{"compound": "monoclinic zirconium(IV) oxide", "space_group": "P21/c", "system": "H_i, total magnetic moment 1 μB for q = 0 and 0 μB for q = -1, metastable configuration at q = 0", "method": "DD-r²SCAN", "remark": "one charge is never the lowest (negative U)", "mass-weighted displacement ΔQ between the charge states (0/-1) [amu^½ Å]": 2.89, "largest displacement of an atom between the charge states (0/-1) [Å]": 0.57}
{"compound": "elemental silicon", "system": "S_Si-N_i pair, charge +1, atom: Si with 1 S at 2.33 Å and 3 Si at 2.34 to 2.38 Å, 2.3 Å from the defect", "method": "r²SCAN ΔSCF", "remark": "such values missed their lab check; one k-point can split like atoms by about 0.3 eV; the frozen core may make Si's shifts 10 to 20% too large", "core-level Si 2p binding-energy shift (relative to the perfect crystal) [eV]": 1.22, "initial-state part of the Si 2p shift (relative to the perfect crystal) [eV]": 1.23, "final-state (screening) part of the Si 2p shift (relative to the perfect crystal) [eV]": -0.01}